Computed values

| formula | system | functional | remark | result |
|---|---|---|---|---|
| pristine NiSi(010) in the Pnma setting with b as the smallest lattice parameter | Cl atom (bonded to Si of the surface) of reacted SiH2Cl2 (split into ClH2Si (on Ni and Si) and Cl (on Si)), coverage 0.89 per nm² | r2SCAN ΔSCF on r2SCAN+rVV10 geometries | not checked against measurements; the thin slab distorts; the surface is metastable, as it has a lower form; other products may be lower | Cl 2p3/2 binding energy shift relative to Cl bonded to Si in gas-phase SiH₂Cl₂ (work function of the adsorbate-free surface added) -2.97 eV; initial-state term of ΔE_B(Cl 2p3/2) relative to Cl attached to Si in SiH₂Cl₂ gas, after adding the work function Φ of the adsorbate-free surface -0.12 eV; Cl 2p3/2 final-state shift (screening part only) vs. Si-bonded Cl in SiH₂Cl₂(g), after adding the adsorbate-free surface work function -2.85 eV |
| hydroxylated monoclinic HfO2(-111), with 2.3 terminal OH and 2.3 bridging OH per nm² | Cl atom (bonded to Mo, and to Hf of the surface) of intact adsorbed MoO2Cl2, coverage 0.76 per nm² | r2SCAN ΔSCF on r2SCAN+rVV10 geometries | not checked against measurements | Cl 2p3/2 BE shift (reference: Cl attached to Mo in MoO₂Cl₂ vapor) -2.82 eV; initial-state component of the Cl 2p3/2 binding energy shift with respect to Cl bound to Mo in gaseous MoO₂Cl₂ -1.50 eV; final-state contribution to the Cl 2p3/2 core-level shift relative to Cl bonded to Mo in gas-phase MoO₂Cl₂ -1.32 eV |
| α-cristobalite SiO2(101) with 4.9 single silanols per nm² | Cl atom (in Cl3Zr; bonded to Zr; accepting an H bond from O; one of 3 alike) of the adsorbed product of the step O-SiMe3* + ZrCl4 → O-ZrCl3* + SiMe3Cl (earlier: SiMe3(NMe2) binds at O-H and loses NMe2 as HNMe2), coverage 0.61 per nm² | PBEsol ΔSCF on r2SCAN+rVV10 geometries | not checked against measurements; the product may have lower forms | Cl 2p3/2 BE shift (reference: Cl attached to Zr in ZrCl₄ vapor) -1.25 eV |
| H-terminated Si(100)-(2×1) (one H per dimer atom) | Cl atom (bonded to Si of the surface) of reacted SnCl4 (split into Cl3Sn (on Si) and Cl (on Si)), coverage 0.85 per nm² | HSE06 ΔSCF on r2SCAN+rVV10 geometries | not checked against measurements; other products may be lower | Cl 2p3/2 BE shift (reference: Cl attached to Sn in SnCl₄ vapor) -2.51 eV |
| bare α-Al2O3(0001) | Cl atom (bonded to Al of the surface; Cl-surface Al 2.12 Å) of the adsorbed product of the step HfCl3* → HfCl2* + Cl* (earlier: HfCl4 dissociates at its bond to Cl), coverage 0.73 per nm² | PBEsol ΔSCF on r2SCAN+rVV10 geometries | not checked against measurements; the product may have lower forms | Cl 2p3/2 BE shift (reference: Cl attached to Hf in HfCl₄ vapor) -3.27 eV |
| β-Si₃N₄(0001) surface with 6.0 NH₂ and 6.0 NH groups per nm² | Cl atom (in Cl2H2NZr; bonded to Zr; accepting an H bond from N; Cl-Zr 2.52 Å) of the adsorbed product of the step N-ZrCl3* + NH3 → N-ZrCl2(NH2)* + HCl (earlier: ZrCl4 binds at N-H and loses Cl as HCl), coverage 0.67 per nm² | r2SCAN ΔSCF on r2SCAN+rVV10 geometries | not checked against measurements; the product may have lower forms | Cl 2p3/2 BE shift (reference: Cl attached to Zr in ZrCl₄ vapor) -4.09 eV; initial-state component of the Cl 2p3/2 binding energy shift with respect to Cl bound to Zr in gaseous ZrCl₄ -3.07 eV; final-state contribution to the Cl 2p3/2 core-level shift relative to Cl bonded to Zr in gas-phase ZrCl₄ -1.02 eV |
| (0001) face of ruthenium with 25% of its hcp hollows filled by oxygen in a 2×2 superstructure | Cl atom (bonded to Ta, and to Ru of the surface; one of 2 alike) of intact adsorbed TaCl5, coverage 0.99 per nm² | PBEsol ΔSCF on r2SCAN+rVV10 geometries | not checked against measurements | Cl 2p3/2 binding energy shift relative to Cl bonded to Ta in gas-phase TaCl₅ (2.32 Å from its heavy neighbor), with the adsorbate-free surface's work function added -1.43 eV |
| clean (110)-oriented RuAl surface | Cl atom (bonded to 2 Al and 2 Ru of the surface) of reacted PCl3 (split into P (on Al and Ru) and 3 × Cl (on Al and Ru)), coverage 1.00 per nm² | PBEsol ΔSCF on r2SCAN+rVV10 geometries | not checked against measurements; other products may be lower | Cl 2p3/2 binding energy shift relative to Cl bonded to P in gas-phase PCl₃ (work function of the adsorbate-free surface added) -2.58 eV |
| clean (101̄0)-oriented AlN surface | Cl atom (bonded to Al) of intact adsorbed AlCl3, coverage 1.08 per nm² | r2SCAN ΔSCF on r2SCAN+rVV10 geometries | not checked against measurements; at best metastable, as a reacted form is lower | Cl 2p3/2 BE shift (reference: Cl attached to Al in AlCl₃ vapor) -1.77 eV; initial-state component of the Cl 2p3/2 binding energy shift with respect to Cl bound to Al in gaseous AlCl₃ -0.09 eV; final-state contribution to the Cl 2p3/2 core-level shift relative to Cl bonded to Al in gas-phase AlCl₃ -1.68 eV |
| clean (111) surface of rhodium | Cl atom (bonded to Ta, and to Rh of the surface; one of 2 alike) of intact adsorbed TaCl5, coverage 1.01 per nm² | r2SCAN ΔSCF on r2SCAN+rVV10 geometries | not checked against measurements | Cl 2p3/2 binding energy shift relative to Cl bonded to Ta in gas-phase TaCl₅ (2.32 Å from its heavy neighbor), with the adsorbate-free surface's work function added -1.62 eV; initial-state part of the Cl 2p3/2 shift (relative to Cl bonded to Ta in gaseous TaCl5, 2.32 Å from its heavy neighbour, after adding the adsorbate-free surface's work function) 0.91 eV; final-state (screening) part of the Cl 2p3/2 shift (relative to Cl bonded to Ta in gaseous TaCl5, 2.32 Å from its heavy neighbour, after adding the adsorbate-free surface's work function) -2.53 eV |
| clean (110) surface of molybdenum | Cl atom (in ClH2Si; bonded to Si) of the adsorbed product of the step SiH2Cl2 → SiH2Cl* + Cl*, coverage 0.89 per nm² | r2SCAN ΔSCF on r2SCAN+rVV10 geometries | not checked against measurements; the product may have lower forms | Cl 2p3/2 binding energy shift relative to Cl bonded to Si in gas-phase SiH₂Cl₂ (work function of the adsorbate-free surface added) -2.52 eV; initial-state term of ΔE_B(Cl 2p3/2) relative to Cl attached to Si in SiH₂Cl₂ gas, after adding the work function Φ of the adsorbate-free surface -0.07 eV; Cl 2p3/2 final-state shift (screening part only) vs. Si-bonded Cl in SiH₂Cl₂(g), after adding the adsorbate-free surface work function -2.45 eV |
| clean (0001) surface of cobalt | Cl atom (in Cl2Si; bonded to Si; one of 2 alike) of reacted SiH2Cl2 (split into Cl2Si (on Co) and 2 × H (on Co)), coverage 1.19 per nm² | RPBE ΔSCF on r2SCAN+rVV10 geometries | not checked against measurements; other products may be lower | Cl 2p3/2 binding energy shift relative to Cl bonded to Si in gas-phase SiH₂Cl₂ (work function of the adsorbate-free surface added) -2.58 eV |
| clean (111) surface of iridium | Cl atom (in Cl3OW; bonded to W, and to Ir of the surface; Cl-W 2.37 Å, Cl-surface Ir 2.45 Å) of reacted WOCl4 (split into Cl3OW (on Ir) and Cl (on Ir)), coverage 0.98 per nm² | RPBE ΔSCF on r2SCAN+rVV10 geometries | not checked against measurements; other products may be lower | Cl 2p3/2 binding energy shift relative to Cl bonded to W in gas-phase WOCl₄ (work function of the adsorbate-free surface added) -1.65 eV |
| bare (1̄11) surface of monoclinic ZrO₂ | Cl atom (bonded to Si, and to Zr of the surface) of intact adsorbed SiMe3Cl, coverage 0.75 per nm² | HSE06 ΔSCF on r2SCAN+rVV10 geometries | not checked against measurements; at best metastable, as a reacted form is lower | chemical shift ΔE_b of the Cl 2p3/2 photoelectron line against Si-bonded Cl in trimethylsilyl chloride vapour 0.01 eV |
| clean (110) surface of tungsten | Cl atom (bonded to 3 W of the surface) of reacted AlMe2Cl (split into C2H6Al (on W) and Cl (on W)), coverage 0.88 per nm² | RPBE ΔSCF on r2SCAN+rVV10 geometries | not checked against measurements; other products may be lower | core-level Cl 2p3/2 binding-energy shift (relative to Cl bonded to Al in gaseous AlMe2Cl, after adding the adsorbate-free surface's work function) -0.91 eV |
| bare TiSi₂ (001) substrate (C54 phase) | Cl atom (bonded to Ti of the surface) of reacted TaCl5 (split into Cl4Ta (on Si and Ti) and Cl (on Ti)), coverage 0.64 per nm² | RPBE ΔSCF on r2SCAN+rVV10 geometries | not checked against measurements; the thin slab distorts; the surface is metastable, as it has a lower form; other products may be lower | Cl 2p3/2 binding energy shift relative to the average over inequivalent Cl atoms bonded to Ta in gas-phase TaCl₅, with the adsorbate-free surface's work function added -4.11 eV |